Simulation summary

1. HgBeSe2 (mercury beryllium selenide) in #122: r2SCAN maximum directional lattice thermal conductivity at 300 K from the Boltzmann transport equation with r2SCAN 1.63 W/(m K)
2. chalcopyrite zinc tin arsenide: r²SCAN+rVV10 maximum directional lattice thermal conductivity at 300 K from the Boltzmann transport equation with r2SCAN 18.69 W/(m K), κ_L enhancement of the isotopically pure crystal over natural abundance at 300 K in r2SCAN with van der Waals interactions 2.73 %
3. In2MoO6 (indium molybdenum oxide) in #136: r2SCAN maximum directional lattice thermal conductivity at 300 K from the Boltzmann transport equation with r2SCAN 8.04 W/(m K)
4. ZnSiAsP in #24: r²SCAN+rVV10 maximum directional lattice thermal conductivity at 300 K from the Boltzmann transport equation with r2SCAN 21.42 W/(m K)